Within PBEsol, TiNbMo2 in C2/m (+3% shear strain between [001] and [010]) is found to have a computed band gap of 0.00 eV.
tetragonal NBT (NaBiTi₂O₆) in P4mm, no. 99 (at 4 GPa) was studied in LDA, where its volume equals 11.3 Å³/atom.